MnAu6Zn [C2/m]
functional: MACE-MPA-0 (machine-learned potential)
remark: without LO-TO splitting
highest Γ-point phonon frequency: 152 cm-1

BaCaSbH [P63mc]
functional: optB88-vdW
remark: without LO-TO splitting
highest Γ-point phonon frequency: 991 cm-1

Fe3DyB2 [P6/mmm, hexagonal]
functional: PET-OMat-S (machine-learned potential)
remark: without LO-TO splitting
highest Γ-point phonon frequency: 569 cm-1

Ga3Nb2Ti [Cmmm, orthorhombic]
functional: MACE-MPA-0 (machine-learned potential)
remark: without LO-TO splitting
highest Γ-point phonon frequency: 235 cm-1